DFT results

[r2SCAN] Ca2Rh2O7 [Fd-3m]: G-modulus = 80.0 GPa, Young modulus = 206 GPa, Poisson coefficient = 0.29, density = 5.02 g/cm3, bulk modulus = 162 GPa, universal anisotropy index A^U = 0.15